Computed values

A H interstitial in Bi2Se2S in No. 160 (in the growth that favours it most) was studied in r2SCAN+rVV10 with HSE06 band edges, where its formation energy with Fermi level at valence band top (charge +1) equals 0.13 eV, its formation energy with Fermi level at valence band top (charge 0) equals 1.24 eV and its formation energy with Fermi level at valence band top (charge -1) equals 2.57 eV.
Within r2SCAN with HSE06 band edges, F on O's site in AgCuAl2O4 in P-6m2 (site 2g at 0 0 0.18) (remark: further charges may be stable) is found to have a unpaired electrons (charge +1) of 0.00 and a unpaired electrons (charge 0) of 1.